Simulation summary

We ran PBE+D3 on MgCu2-type Al$_2$Sr and found that its density of states within about 0.4 eV of the Fermi level is 0.491 states/eV per atom.
When Ru$_{Re}$ in B20 ReSi (1 out of 16) is calculated with GGA-PBEsol, the density of states within about 0.4 eV of the Fermi level is 0.590 states/eV per atom.
When ReWS2Se2 [P-6m2, no. 187] is calculated with GGA-PBE, the density of states within about 0.4 eV of the Fermi level is 0.372 states/eV per atom.
When S$_3$SeSnTa [Pm] is calculated with rev-vdW-DF2, the density of states within about 0.4 eV of the Fermi level is 0.310 states/eV per atom.